[HLE16] Cu2CoI4 (Fmm2, no. 42) (remark: doubtful): effective mass of electrons = 4.37 m_e
[LDA] MgNa2SnS4 (I-4, no. 82): effective mass of electrons = 0.31 m_e